Computed values

formula; theory; remark; result
Al(100)/ZnAl2Se4(100); r2SCAN+rVV10; this method failed a lab check: work of separation; work of separation W_sep 0.537 J/m^2
BaCu2S2(100)/MgS(100) junction; r2SCAN+rVV10 with HSE06 band edges; -; "Ev(BaCu2S2) - Ev(MgS) 1.44 eV; Ec(BaCu2S2) - Ec(MgS) -0.361 eV"